First-principles data

AuO (C2/m); sX-LDA; median energy of optical transitions 3.432 eV
Zn4S2SeTe (I-4); HSE; median energy of optical transitions 6.624 eV
ordered K0.5Na0.5NbO3 (P4mm), (2,2) superlattice; r²SCAN; median energy of optical transitions 6.016 eV
Cu2ScAlO4 (R-3m), 2 + 2 superlattice; r²SCAN; median energy of optical transitions 5.768 eV
CeS2 (Fm-3m); B3PW91; median energy of optical transitions 4.046 eV
ordered Ba0.5Ca0.5Mg2Sb2 (Cmme), (2,2) superlattice; HSE; median energy of optical transitions 3.587 eV
CrO2 (R3m); r2SCAN+rVV10; median energy of optical transitions 2.681 eV
K2Na2PoTe (P4mm), (1,1) superlattice; HSE; median energy of optical transitions 5.327 eV
ordered Hf0.25Ti0.25Zr0.5S0.5Se1.5 (Pm), (1,1) superlattice; HSE06+D3(BJ); median energy of optical transitions 3.557 eV
K6OSeS (P-3m1), 2 + 2 superlattice; CAM-B3LYP; median energy of optical transitions 10.21 eV
LaLuK2F8 (P4/mmm), (1,1) superlattice; HSE; median energy of optical transitions 15.14 eV
ordered Sc0.5Al0.25Ga0.25N (Pm), (1,1) superlattice; HSE06+BSE; median energy of optical transitions 6.288 eV
LiNbO3-type ZnGeO3 (R3c); LAK; median energy of optical transitions 10.57 eV
cesium cyanide (CsCN) (R3m); HSE06+BSE; median energy of optical transitions 9.500 eV
ordered Sc0.5Al0.5N (Pmc21); HSE06+BSE; median energy of optical transitions 6.716 eV
indium nitride (InN) (P42/mnm); r²SCAN; median energy of optical transitions 3.805 eV
CaMgPN3 (Cm), 1 + 1 superlattice; GGA-PBEsol; median energy of optical transitions 7.844 eV
RbCN (R3m); HSE06+BSE; median energy of optical transitions 9.576 eV
ordered Mg2Zn0.5Hg0.5As2 (P3m1), (2,2) superlattice; HSEsol; median energy of optical transitions 3.791 eV
K6OS2 (P-3m1); CAM-B3LYP; median energy of optical transitions 10.56 eV
ordered Rb0.5K0.5CuC2 (P-4m2), (1,1) superlattice; GGA-PBEsol; median energy of optical transitions 4.023 eV
LaAuO3 (Ama2); rSCAN; median energy of optical transitions 6.471 eV
tin diselenide (SnSe2) (I-42d); HSE; median energy of optical transitions 5.478 eV
ordered Cd0.5Hg0.5O (P21/c), (2,2) superlattice; HSE06+D3(BJ); median energy of optical transitions 5.890 eV